Computed values

Task: estimate the HISS result for CuPbBi (F-43m) (at 3 GPa).
Answer: computed E$_{gap}$ 0.00 eV

Task: estimate the HSE06 hybrid DFT result for GeSe$_4$Sn$_3$ (#8).
Answer: computed E$_{gap}$ 1.17 eV

Q: What does DFT-LDA give for YNbO4 (Cmmm)?
A: The computed E$_{gap}$ is 2.33 eV.
In experiments on YNbO4 (C2/c), the optical gap is 4.3 eV (luminescence excitation spectrum).

Q: What does DFT (PBEsol) give for BiSbSc$_2$Ti$_2$ (#107)?
A: The computed E$_{gap}$ is 0.00 eV.

Task: estimate the HSE06 hybrid DFT result for Ag$_5$Pt$_2$ (#12).
Answer: computed E$_{gap}$ 0.00 eV

Q: What does HSE06 hybrid DFT give for C15 Co$_2$Zr (#227) (+1.6% strain along the [001] axis, no transverse cell relaxation)?
A: The computed E$_{gap}$ is 0.00 eV.

Q: What does HSE06 hybrid DFT give for SnGeSi6 (Pmm2) (+4.5% shear strain between [010] and [001])?
A: The computed E$_{gap}$ is 0.69 eV.

Task: estimate the HSE06 hybrid DFT result for F$_6$LiTe (#225).
Answer: computed E$_{gap}$ 0.00 eV